{"compound": "ReTa3", "space_group": "Fm-3m", "system": "(210) surface", "method": "DFT-r2SCAN", "surface energy [J/m²]": 3.22}
{"compound": "Co4Fe", "space_group": "I4/m", "system": "(100) surface", "method": "DFT-r2SCAN", "surface energy [J/m²]": 2.76}
{"compound": "CaBaSi", "space_group": "Pnma", "system": "(001) surface", "method": "DFT-r2SCAN", "surface energy [J/m²]": 0.62}
{"compound": "SnIn2ZnP4", "space_group": "I-42m", "system": "(101) surface", "method": "r2SCAN+rVV10", "surface energy [J/m²]": 0.97}
{"compound": "Rh14Mg5B10", "space_group": "Fmmm", "system": "(010) surface", "method": "DFT-r2SCAN", "surface energy [J/m²]": 1.69}
{"compound": "Fe2CoPt4Cu", "space_group": "P4mm", "system": "(103) surface", "method": "DFT-r2SCAN", "surface energy [J/m²]": 1.94}
{"compound": "Ta8Mn", "space_group": "I4/mmm", "system": "(101) surface", "method": "DFT-r2SCAN", "surface energy [J/m²]": 2.67}
{"compound": "Ga3BN20O56", "space_group": "I-4", "system": "(001) surface", "method": "r2SCAN+rVV10", "remark": "may be polar", "surface energy [J/m²]": 0.23}
{"compound": "Ag3GdSe3", "space_group": "R-3", "system": "(0001) surface", "method": "DFT-r2SCAN", "surface energy [J/m²]": 0.21}
{"compound": "LaOF", "space_group": "F-43m", "system": "(331) surface", "method": "DFT-r2SCAN", "surface energy [J/m²]": 0.82}
{"compound": "Mo5Nb5Si6", "space_group": "Cm", "system": "(100) surface", "method": "DFT-r2SCAN", "surface energy [J/m²]": 2.63}
{"compound": "In2Pd3Sr", "space_group": "P6/mmm", "system": "(11-21) surface", "method": "DFT-r2SCAN", "surface energy [J/m²]": 1.02}